[PET-OMat-S (machine-learned potential)] Si5Ge6C in P3m1, +0.75% uniaxial strain along [0001]: V/N = 20.5 Å³ per atom
[PBEsol] Na2TlNbO4 in I-42m, +2% biaxial strain in the (110) plane, other dimensions held: harmonic average of the effective mass of holes over crystal directions = 2.230 mₑ, elastic strain energy = 3.251 meV/atom, average in-plane stress (σxx + σyy)/2 (tensile > 0) = 1.702 GPa
[PET-OMat-S (machine-learned potential)] MnFe5Al4 in P4/mmm: G_VRH = 92.84 GPa, Hill-averaged Young's modulus = 236.2 GPa, single-crystal elastic constant C11 = 240.3 GPa, single-crystal elastic constant C12 = 147.2 GPa, single-crystal elastic constant C13 = 135.6 GPa, single-crystal elastic constant C33 = 238.8 GPa
[r²SCAN] NiAg2Cu2Ir2 in P1, Cm order with 46% unlike pairs: V/N = 13.8 Å³ per atom
[PBEsol] MnSiAl2 in I4/mmm: V/N = 13.3 Å³ per atom
[MACE-MPA-0 (machine-learned potential)] LiAgCrO4 in I-4 (remark: without LO-TO splitting): highest optical phonon frequency at Γ = 827 cm-1
[HLE17] LaGaO3 in Pm-3m: 50th-percentile optical transition energy = 7.671 eV
[r²SCAN+rVV10] SnGeSSe in P21/m, -1% biaxial strain in the (001) plane: d_max from Ge to its first coordination shell = 2.577 Å, (001) out-of-plane strain = 0.510 %